Simulation summary

crystal & symmetry & case & functional & remark & result \\
\hline
HfZrN2 & P-6m2 & neutral Zr vacancy, 36-atom cell & DFT-PBE & - & density of states within about 0.4 eV of the Fermi energy 0.263 states/eV per atom \\
HfSnO4 (hafnium tin oxide) & Cmmm & (010) slab, 3.4-Å-thick slab & DFT (LDA) & doubtful: it includes the strain energy of another functional's geometry & surface energy 2.27 J m-2 \\